Computed values

Calculations on TiNbN2 (R-3m) with r2SCAN meta-GGA yield a mean density of states in a window of roughly ±0.2 eV centred on E_F of 0.406 states/eV per atom and a mean Fermi speed of 7.263 10⁵ m/s.